Computed values

r2SCAN+rVV10 gives TiAl(101)/CaO(001) (rock salt type) (remark: this method failed a lab check: a work of adhesion's change between two substrates) a reversible work per unit area to separate the interface into two free surfaces of 1.06 J/m^2, a W_adh (upper limit 2 × metal surface energy) of 1.06 J/m^2 and a contact angle θ of 119 °.